Relaxed structures from a DFT study of the reaction NH3(g) + H* → NH2* + H2(g) (exchange with a surface group; the molecule's H atom bonds to the surface group's H atom, and the rest of the molecule stays on the surface) at a surface In atom on otherwise clean InN(11-20)

They can include metastable forms and reference structures, such as a clean host or a free molecule. Learned potentials proposed many of the starting structures, and made any amorphous part.

A slab (H21In40N41), relaxed in r2SCAN+rVV10 with the first 32 atoms held:
102
Lattice="12.2549 0 0 0 11.4112 0 0 0 25" pbc="T T F"
H 4.277 2.294 6
H 10.405 2.294 6
H 1.85 5.147 6
H 7.978 5.147 6
H 4.277 8 6
H 10.405 8 6
H 1.85 10.852 6
H 7.978 10.852 6
H 1.5 2.487 6.607
H 7.627 2.487 6.607
H 4.628 5.34 6.607
H 10.755 5.34 6.607
H 1.5 8.193 6.607
H 7.627 8.193 6.607
H 4.628 11.046 6.607
H 10.755 11.046 6.607
In 1.021 0 7.436
In 7.149 0 7.436
N 1.021 2.165 7.436
N 7.149 2.165 7.436
In 5.106 2.853 7.436
In 11.234 2.853 7.436
N 5.106 5.018 7.436
N 11.234 5.018 7.436
In 1.021 5.706 7.436
In 7.149 5.706 7.436
N 1.021 7.87 7.436
N 7.149 7.87 7.436
In 5.106 8.558 7.436
In 11.234 8.558 7.436
N 5.106 10.723 7.436
N 11.234 10.723 7.436
In 4.057 0.05 9.193
In 10.183 0.038 9.193
N 4.12 2.212 9.242
N 10.236 2.201 9.224
In 2.076 2.887 9.197
In 8.192 2.893 9.194
N 2.014 5.052 9.233
N 8.138 5.057 9.229
In 4.056 5.737 9.193
In 10.179 5.742 9.19
N 4.111 7.901 9.23
N 10.24 7.904 9.231
In 2.072 8.597 9.196
In 8.198 8.598 9.195
N 2.016 10.76 9.23
N 8.144 10.758 9.228
N 7.16 2.197 10.946
In 1.009 0.043 10.981
In 7.124 0.034 10.975
N 1.049 2.213 10.972
In 5.12 2.887 11.026
In 11.252 2.891 10.967
N 5.079 5.06 10.971
N 11.216 5.061 10.961
In 1.006 5.752 10.979
In 7.12 5.769 10.972
N 1.05 7.92 10.975
N 7.165 7.935 10.967
In 5.114 8.613 10.976
In 11.255 8.604 10.975
N 5.071 10.776 10.966
N 11.214 10.77 10.963
N 10.177 2.203 12.727
N 8.138 5.056 12.72
In 4.064 5.74 12.745
In 10.165 5.737 12.745
In 10.183 0.044 12.769
In 4.071 0.068 12.789
N 4.124 2.232 12.812
In 2.087 2.885 12.789
In 8.127 2.898 12.76
N 2.025 5.053 12.782
N 4.094 7.895 12.769
N 10.214 7.899 12.754
In 2.067 8.592 12.8
In 8.181 8.596 12.795
N 2.044 10.754 12.768
N 8.159 10.76 12.762
In 0.844 0.177 14.327
In 6.991 0.23 14.334
In 11.395 2.994 14.28
In 0.77 5.86 14.318
In 5.342 8.743 14.295
In 11.402 8.744 14.32
In 7.133 5.822 14.447
N 1.041 2.22 14.532
N 7.155 2.28 14.542
N 5.142 5.021 14.473
N 1.035 7.893 14.544
N 5.106 10.772 14.514
N 11.19 10.783 14.538
N 11.114 5.036 14.558
N 7.21 7.895 14.565
In 5.079 2.825 14.707
H 4.657 5.393 15.292
H 8.058 3.651 15.681
H 9.326 4.78 15.704
N 8.331 4.625 15.931
H 4.227 2.487 16.174
H 8.191 4.774 16.923

A slab (H21In40N41), relaxed in r2SCAN+rVV10 with the first 32 atoms held:
102
Lattice="12.2549 0 0 0 11.4112 0 0 0 25" pbc="T T F"
H 4.277 2.294 6
H 10.405 2.294 6
H 1.85 5.147 6
H 7.978 5.147 6
H 4.277 8 6
H 10.405 8 6
H 1.85 10.852 6
H 7.978 10.852 6
H 1.5 2.487 6.607
H 7.627 2.487 6.607
H 4.628 5.34 6.607
H 10.755 5.34 6.607
H 1.5 8.193 6.607
H 7.627 8.193 6.607
H 4.628 11.046 6.607
H 10.755 11.046 6.607
In 1.021 0 7.436
In 7.149 0 7.436
N 1.021 2.165 7.436
N 7.149 2.165 7.436
In 5.106 2.853 7.436
In 11.234 2.853 7.436
N 5.106 5.018 7.436
N 11.234 5.018 7.436
In 1.021 5.706 7.436
In 7.149 5.706 7.436
N 1.021 7.87 7.436
N 7.149 7.87 7.436
In 5.106 8.558 7.436
In 11.234 8.558 7.436
N 5.106 10.723 7.436
N 11.234 10.723 7.436
In 4.056 0.044 9.19
In 10.178 0.039 9.191
N 4.117 2.206 9.233
N 10.238 2.201 9.229
In 2.074 2.892 9.194
In 8.196 2.9 9.197
N 2.018 5.054 9.233
N 8.129 5.062 9.246
In 4.064 5.741 9.197
In 10.174 5.74 9.194
N 4.108 7.904 9.227
N 10.239 7.903 9.226
In 2.068 8.594 9.194
In 8.197 8.592 9.192
N 2.016 10.759 9.228
N 8.142 10.756 9.226
In 0.986 0.048 10.96
In 7.139 0.049 10.972
N 1.034 2.216 10.965
N 7.193 2.214 10.976
In 5.145 2.893 10.984
In 11.237 2.899 10.981
N 5.097 5.061 10.97
N 11.201 5.065 10.97
In 0.995 5.749 10.974
In 7.145 5.753 11.035
N 1.032 7.917 10.962
N 7.169 7.917 10.952
In 5.131 8.605 10.965
In 11.236 8.598 10.98
N 5.088 10.773 10.958
N 11.197 10.768 10.968
In 4.061 0.054 12.749
N 4.1 2.219 12.741
In 4.093 5.767 12.737
N 4.076 7.917 12.744
N 8.153 10.726 12.749
N 2.033 10.765 12.737
In 10.167 0.039 12.779
N 10.224 2.2 12.778
In 2.074 2.897 12.758
In 8.178 2.916 12.818
N 2.059 5.06 12.757
N 8.119 5.073 12.826
In 10.162 5.721 12.79
N 10.207 7.887 12.762
In 2.054 8.606 12.767
In 8.16 8.554 12.793
In 6.96 0.15 14.302
In 0.821 0.152 14.296
In 11.449 3.011 14.333
In 0.831 5.902 14.294
In 5.292 8.737 14.305
In 11.394 8.727 14.323
N 7.153 2.183 14.52
In 5.203 2.912 14.462
N 5.13 5.047 14.489
N 11.217 5.047 14.529
N 1.059 7.937 14.542
N 7.138 7.881 14.51
N 11.178 10.77 14.542
N 1.117 2.192 14.57
N 5.018 10.786 14.559
In 7.245 5.785 14.722
H 4.617 5.362 15.315
H 4.113 0.863 15.743
H 2.878 2.009 15.678
N 3.865 1.849 15.945
H 7.873 5.111 16.183
H 3.977 2.021 16.937

A slab (H21In40N41), relaxed in r2SCAN+rVV10 with the first 32 atoms held:
102
Lattice="12.2549 0 0 0 11.4112 0 0 0 25" pbc="T T F"
H 4.277 2.294 6
H 10.405 2.294 6
H 1.85 5.147 6
H 7.978 5.147 6
H 4.277 8 6
H 10.405 8 6
H 1.85 10.852 6
H 7.978 10.852 6
H 1.5 2.487 6.607
H 7.627 2.487 6.607
H 4.628 5.34 6.607
H 10.755 5.34 6.607
H 1.5 8.193 6.607
H 7.627 8.193 6.607
H 4.628 11.046 6.607
H 10.755 11.046 6.607
In 1.021 0 7.436
In 7.149 0 7.436
N 1.021 2.165 7.436
N 7.149 2.165 7.436
In 5.106 2.853 7.436
In 11.234 2.853 7.436
N 5.106 5.018 7.436
N 11.234 5.018 7.436
In 1.021 5.706 7.436
In 7.149 5.706 7.436
N 1.021 7.87 7.436
N 7.149 7.87 7.436
In 5.106 8.558 7.436
In 11.234 8.558 7.436
N 5.106 10.723 7.436
N 11.234 10.723 7.436
In 4.051 0.039 9.189
In 10.184 0.044 9.193
N 4.108 2.201 9.227
N 10.245 2.205 9.234
In 2.067 2.895 9.197
In 8.202 2.898 9.195
N 2.019 5.057 9.232
N 8.127 5.059 9.247
In 4.061 5.743 9.196
In 10.175 5.738 9.195
N 4.109 7.905 9.228
N 10.239 7.902 9.226
In 2.067 8.595 9.196
In 8.2 8.592 9.191
N 2.013 10.758 9.23
N 8.145 10.756 9.224
N 7.162 7.918 10.949
In 7.129 0.04 10.964
In 0.999 0.054 10.972
N 1.057 2.22 10.974
N 7.168 2.208 10.968
In 5.123 2.891 10.967
In 11.258 2.901 10.995
N 5.09 5.056 10.974
N 11.208 5.068 10.964
In 1 5.751 10.977
In 7.139 5.754 11.032
N 1.041 7.918 10.965
In 5.123 8.611 10.967
In 11.246 8.594 10.976
N 5.073 10.78 10.967
N 11.214 10.763 10.96
In 4.074 5.768 12.735
N 4.071 7.912 12.746
N 8.178 10.724 12.724
In 4.043 0.04 12.779
In 10.191 0.048 12.757
N 4.089 2.215 12.77
N 10.232 2.202 12.75
In 2.033 2.906 12.816
In 8.217 2.908 12.756
N 2.052 5.067 12.767
N 8.121 5.062 12.815
In 10.177 5.721 12.786
N 10.217 7.894 12.757
In 2.043 8.605 12.786
In 8.176 8.553 12.777
N 2.013 10.767 12.764
In 6.968 0.099 14.277
In 0.821 0.199 14.329
In 5.345 2.934 14.31
In 0.792 5.884 14.299
In 5.306 8.709 14.295
In 11.392 8.741 14.331
N 7.243 2.144 14.544
In 11.306 2.989 14.483
N 5.165 5.04 14.472
N 11.174 5.067 14.547
N 1.043 7.925 14.545
N 7.169 7.883 14.512
N 5.051 10.756 14.531
N 1.026 2.234 14.554
N 11.157 10.789 14.569
In 7.291 5.796 14.717
H 4.652 5.295 15.318
H 8.985 2.072 15.678
H 10.202 0.92 15.814
N 9.966 1.911 15.96
H 7.896 5.062 16.163
H 10.066 2.143 16.942

A slab (H19In40N41), relaxed in r2SCAN+rVV10 with the first 32 atoms held:
100
Lattice="12.2549 0 0 0 11.4112 0 0 0 25" pbc="T T F"
H 4.277 2.294 6
H 10.405 2.294 6
H 1.85 5.147 6
H 7.978 5.147 6
H 4.277 8 6
H 10.405 8 6
H 1.85 10.852 6
H 7.978 10.852 6
H 1.5 2.487 6.607
H 7.627 2.487 6.607
H 4.628 5.34 6.607
H 10.755 5.34 6.607
H 1.5 8.193 6.607
H 7.627 8.193 6.607
H 4.628 11.046 6.607
H 10.755 11.046 6.607
In 1.021 0 7.436
In 7.149 0 7.436
N 1.021 2.165 7.436
N 7.149 2.165 7.436
In 5.106 2.853 7.436
In 11.234 2.853 7.436
N 5.106 5.018 7.436
N 11.234 5.018 7.436
In 1.021 5.706 7.436
In 7.149 5.706 7.436
N 1.021 7.87 7.436
N 7.149 7.87 7.436
In 5.106 8.558 7.436
In 11.234 8.558 7.436
N 5.106 10.723 7.436
N 11.234 10.723 7.436
In 4.054 0.039 9.19
In 10.183 0.039 9.194
N 4.108 2.201 9.228
N 10.24 2.202 9.233
In 2.067 2.894 9.195
In 8.198 2.897 9.198
N 2.018 5.057 9.231
N 8.131 5.058 9.239
In 4.061 5.744 9.193
In 10.175 5.74 9.193
N 4.111 7.906 9.23
N 10.241 7.904 9.229
In 2.068 8.596 9.195
In 8.2 8.593 9.194
N 2.014 10.759 9.23
N 8.144 10.757 9.226
In 0.997 0.05 10.973
In 7.141 0.04 10.978
N 1.041 2.217 10.967
N 7.182 2.208 10.977
In 5.136 2.887 10.965
In 11.245 2.897 10.988
N 5.098 5.053 10.964
N 11.203 5.063 10.962
In 0.992 5.752 10.972
In 7.145 5.755 11.021
N 1.04 7.92 10.966
N 7.172 7.92 10.959
In 5.134 8.615 10.965
In 11.244 8.603 10.98
N 5.086 10.781 10.961
N 11.207 10.772 10.967
N 4.08 2.205 12.75
N 2.062 5.059 12.743
In 4.077 5.775 12.714
N 4.086 7.916 12.743
N 8.176 10.725 12.747
In 4.063 0.032 12.778
In 10.194 0.033 12.79
N 10.223 2.195 12.78
In 2.045 2.9 12.785
In 8.201 2.912 12.794
N 8.128 5.063 12.794
In 10.172 5.73 12.783
N 10.221 7.894 12.761
In 2.059 8.616 12.776
In 8.179 8.554 12.797
N 2.03 10.774 12.757
In 6.979 0.115 14.311
In 0.834 0.181 14.336
In 5.294 2.938 14.314
In 0.855 5.901 14.296
In 5.315 8.706 14.307
In 11.415 8.719 14.334
In 11.397 3.043 14.366
N 7.183 2.159 14.532
N 5.133 5.043 14.46
N 11.232 5.084 14.511
N 1.082 7.935 14.549
N 7.181 7.881 14.545
N 5.063 10.749 14.532
N 11.196 10.76 14.548
N 1.056 2.221 14.554
In 7.265 5.793 14.683
H 4.635 5.318 15.309
H 7.817 3.73 16.165
N 8.153 4.69 16.186
H 8.047 5.05 17.127
